| Crystal | Symmetry | Case | Theory | Remark | Nearest-neighbour Sr–F distance, charge state +1 [Å] | Displacement of Sr from the lattice site in charge state +1 [Å] |
|---|---|---|---|---|---|---|
| CaF2 | Fm-3m | Sr on Ca's site | DD-RSH-CAM | this charge state isn't settled | 2.39 | 0.04 |
| rutile magnesium difluoride | - | Sr-for-Mg substitution (SrMg) | DFT-r2SCAN | this charge state isn't settled | 2.22 | 0.46 |